Simulation summary

DFT-LDA run on Al3GaN2PSb (space group Amm2) (remark: doubtful: it includes the strain energy of another functional's geometry) finished: ΔE_mix vs. Amm2 Ga₄N₂PSb and Amm2 Al₄N₂PSb = -3.609 meV per atom
HSE06 hybrid DFT run on Al2Ga2N2PSb (space group Amm2) (remark: doubtful: it includes the strain energy of another functional's geometry) finished: ΔE_mix vs. Amm2 Ga₄N₂PSb and Amm2 Al₄N₂PSb = 7.135 meV per atom